Calculated properties

orthorhombic Al2Ga3Hf3 (Cmcm, No. 63) was studied in DFT-r2SCAN, where its maximum ρλ over the transport axes equals 36.4 ×10⁻¹⁶ Ω m².
orthorhombic Ni4LaSi (Cmmm, No. 65) was studied in DFT-r2SCAN, where its maximum ρλ over the transport axes equals 17.5 ×10⁻¹⁶ Ω m².
Hf5In3P (P63/mcm) was studied in DFT-r2SCAN, where its maximum ρλ over the transport axes equals 39.8 ×10⁻¹⁶ Ω m².
tetragonal Ga2AuPdCa (P4/nmm, No. 129) was studied in DFT-r2SCAN, where its maximum ρλ over the transport axes equals 38.9 ×10⁻¹⁶ Ω m².